Crystal  System  Method  Instantaneous restoring force experienced by the IrO moiety at time 202.57 fs [eV/Å]  Instantaneous restoring force experienced by the IrO moiety at time 258.25 fs [eV/Å]
Ir(111), with a quarter layer of O in fcc hollows (2×2)  recoil ejection of IrO from the surface, kick along the outward normal to the group IrO as a whole with ligands that it shared with its neighbours, which has 9 Ir-Ir and 2 O-Ir bonds to the surface and whose Ir lies 1.22 Å below the highest atom, 1.02 nm² cell at 0 K, one trajectory after a recoil of 9.908 eV  r2SCAN molecular dynamics  0.40  0.21